Calculated properties

formula & space group & method & result \\
\hline
hexagonal CrGa2Nb6 & #189 & r²SCAN & ⟨V_Bader⟩(Nb) 16.7 Å³; ⟨V_Bader⟩(Cr) 15.2 Å³; ⟨V_Bader⟩(Ga) 18.0 Å³ \\
hexagonal Au2YZn3 & #191 & r²SCAN & ⟨V_Bader⟩(Y) 16.3 Å³; ⟨V_Bader⟩(Au) 22.2 Å³; ⟨V_Bader⟩(Zn) 15.6 Å³ \\
tetragonal AuNbZr & #129 & r²SCAN & ⟨V_Bader⟩(Zr) 15.1 Å³; ⟨V_Bader⟩(Nb) 20.6 Å³; ⟨V_Bader⟩(Au) 22.0 Å³ \\
orthorhombic Cu3MgO4 & #25 & r2SCAN+U & ⟨V_Bader⟩(Cu) 9.5 Å³; ⟨V_Bader⟩(Mg) 4.5 Å³; ⟨V_Bader⟩(O) 11.6 Å³ \\
monoclinic C6H16Cl2N2 & #14 & r2SCAN+rVV10 & ⟨V_Bader⟩(C) 7.7 Å³; ⟨V_Bader⟩(H) 5.2 Å³; ⟨V_Bader⟩(N) 13.6 Å³; ⟨V_Bader⟩(Cl) 36.2 Å³ \\
rhombohedral CS3Sc8Se3 & #166 & r²SCAN & ⟨V_Bader⟩(Sc) 12.7 Å³; ⟨V_Bader⟩(C) 19.0 Å³; ⟨V_Bader⟩(Se) 30.1 Å³; ⟨V_Bader⟩(S) 26.6 Å³ \\
monoclinic Cs4I13OsPr6 & #12 & r2SCAN+rVV10 & ⟨V_Bader⟩(Cs) 42.5 Å³; ⟨V_Bader⟩(Pr) 23.3 Å³; ⟨V_Bader⟩(Os) 39.7 Å³; ⟨V_Bader⟩(I) 53.1 Å³ \\
monoclinic F8MnPd2 & #15 & r2SCAN+U & ⟨V_Bader⟩(Mn) 8.9 Å³; ⟨V_Bader⟩(Pd) 13.3 Å³; ⟨V_Bader⟩(F) 14.0 Å³ \\
CaLa2Y2 & R-3m & r²SCAN & ⟨V_Bader⟩(Ca) 25.2 Å³; ⟨V_Bader⟩(La) 46.6 Å³; ⟨V_Bader⟩(Y) 33.8 Å³ \\
monoclinic Ag2Al3Zn2 & #14 & r²SCAN & ⟨V_Bader⟩(Ag) 21.6 Å³; ⟨V_Bader⟩(Zn) 15.8 Å³; ⟨V_Bader⟩(Al) 14.2 Å³ \\
Li6V2OF11 & P1 & r2SCAN+U & ⟨V_Bader⟩(Li) 2.9 Å³; ⟨V_Bader⟩(V) 7.2 Å³; ⟨V_Bader⟩(O) 13.5 Å³; ⟨V_Bader⟩(F) 13.6 Å³ \\
tetragonal BaFeMg30O32 & #123 & r2SCAN+U & ⟨V_Bader⟩(Ba) 18.1 Å³; ⟨V_Bader⟩(Mg) 4.6 Å³; ⟨V_Bader⟩(Fe) 9.0 Å³; ⟨V_Bader⟩(O) 14.4 Å³ \\
orthorhombic O7SnTi2Zn2 & #63 & r²SCAN & ⟨V_Bader⟩(Zn) 10.4 Å³; ⟨V_Bader⟩(Ti) 8.4 Å³; ⟨V_Bader⟩(Sn) 20.3 Å³; ⟨V_Bader⟩(O) 15.0 Å³ \\
AsTeO5 & C2/c & r²SCAN & ⟨V_Bader⟩(As) 7.9 Å³; ⟨V_Bader⟩(Te) 10.8 Å³; ⟨V_Bader⟩(O) 16.2 Å³ \\
orthorhombic Mg5Pt2Sr & #71 & r²SCAN & ⟨V_Bader⟩(Sr) 21.6 Å³; ⟨V_Bader⟩(Mg) 10.4 Å³; ⟨V_Bader⟩(Pt) 53.7 Å³ \\
monoclinic C2Mo5 & #15 & r²SCAN & ⟨V_Bader⟩(Mo) 14.4 Å³; ⟨V_Bader⟩(C) 9.2 Å³ \\
monoclinic Cr2CsK2O8Yb & #8 & r2SCAN+U & ⟨V_Bader⟩(Cs) 33.1 Å³; ⟨V_Bader⟩(K) 19.1 Å³; ⟨V_Bader⟩(Yb) 12.6 Å³; ⟨V_Bader⟩(Cr) 7.6 Å³; ⟨V_Bader⟩(O) 16.8 Å³ \\
cubic Ge6Ir7Tb4 & #229 & r²SCAN & ⟨V_Bader⟩(Tb) 14.7 Å³; ⟨V_Bader⟩(Ir) 20.0 Å³; ⟨V_Bader⟩(Ge) 15.7 Å³ \\
C7H6CuIN4 & C2 & r2SCAN+rVV10 & ⟨V_Bader⟩(Cu) 15.6 Å³; ⟨V_Bader⟩(C) 9.8 Å³; ⟨V_Bader⟩(N) 13.2 Å³; ⟨V_Bader⟩(H) 6.1 Å³; ⟨V_Bader⟩(I) 49.7 Å³ \\
Rb2USi4O12 & P-1 & r²SCAN & ⟨V_Bader⟩(Rb) 27.6 Å³; ⟨V_Bader⟩(U) 14.7 Å³; ⟨V_Bader⟩(Si) 2.8 Å³; ⟨V_Bader⟩(O) 17.9 Å³ \\
monoclinic Br6Cs2TlY & #14 & r2SCAN+rVV10 & ⟨V_Bader⟩(Cs) 40.1 Å³; ⟨V_Bader⟩(Tl) 31.5 Å³; ⟨V_Bader⟩(Y) 14.7 Å³; ⟨V_Bader⟩(Br) 42.7 Å³ \\
tetragonal BaBi4Br2O6 & #139 & r2SCAN+rVV10 & ⟨V_Bader⟩(Ba) 23.1 Å³; ⟨V_Bader⟩(Bi) 20.9 Å³; ⟨V_Bader⟩(O) 14.0 Å³; ⟨V_Bader⟩(Br) 31.8 Å³ \\
La3GaN & Pm-3m & r2SCAN+rVV10 & ⟨V_Bader⟩(La) 25.0 Å³; ⟨V_Bader⟩(Ga) 39.5 Å³; ⟨V_Bader⟩(N) 14.3 Å³ \\
orthorhombic O4SbTa & #52 & r²SCAN & ⟨V_Bader⟩(Ta) 9.1 Å³; ⟨V_Bader⟩(Sb) 18.8 Å³; ⟨V_Bader⟩(O) 13.6 Å³ \\